{"compound": "Cs2SrPaSe4", "space_group": "P2/m", "method": "HSE06", "calculated E_g (direct) [eV]": 2.19}
{"compound": "C18H20CoN4O6", "space_group": "P-1", "method": "HSE06", "calculated E_g (direct) [eV]": 4.21}
{"compound": "Na3Sm2TmSe6", "space_group": "C2/m", "method": "HSE06", "remark": "4f levels left out", "calculated E_g (direct) [eV]": 3.05}
{"compound": "Co3W(PO4)6", "space_group": "P1", "method": "HSE06", "calculated E_g (direct) [eV]": 0.43}
{"compound": "RaCa2In6O12", "space_group": "P-6", "method": "HSE06", "calculated E_g (direct) [eV]": 3.53, "calculated energy gap including spin-orbit interaction [eV]": 3.52, "calculated minimum vertical band gap in the presence of SOC [eV]": 3.54}
{"compound": "Fr2NaLaBr6", "space_group": "Fm-3m", "method": "r2SCAN+rVV10", "calculated E_g (direct) [eV]": 4.58, "calculated energy gap including spin-orbit interaction [eV]": 4.43, "calculated minimum vertical band gap in the presence of SOC [eV]": 4.43}
{"compound": "CsAu(SeO4)2", "space_group": "C2/m", "method": "HSE06", "calculated E_g (direct) [eV]": 3.19, "calculated energy gap including spin-orbit interaction [eV]": 3.27, "calculated minimum vertical band gap in the presence of SOC [eV]": 3.27}
{"compound": "LiDyTe2", "space_group": "P-3m1", "method": "HSE06", "remark": "4f levels left out", "calculated E_g (direct) [eV]": 2.37, "calculated energy gap including spin-orbit interaction [eV]": 1.17, "calculated minimum vertical band gap in the presence of SOC [eV]": 2.15}